Computed values

Compound; Case; Theory; Remark; Binding energy of the Mo 3d5/2 photoemission line (zero at the Fermi level, calibrated using one measured line) [eV]; ΔEB(Mo 3d5/2) relative to the substrate line [eV]; Initial-state Mo 3d5/2 chemical shift referenced to the substrate signal [eV]; Final-state relaxation term in BE(Mo 3d5/2) − BE(substrate Mo 3d5/2) [eV]
clean Mo(110); "surface Mo atom (bonded to 10 Mo, and to Cl of the adsorbate; level with the adsorbate-free surface's top heavy atom; one of 10 alike) beside reacted WCl6 (split into Cl2W (on Mo) and 4 × Cl (on Mo)), adsorbate coverage of 0.89 per nm²"; r²SCAN ΔSCF on r²SCAN+rVV10 geometries; "its lab check passed, but had no case like this; other products may be lower"; 227.75; -0.15; -0.03; -0.12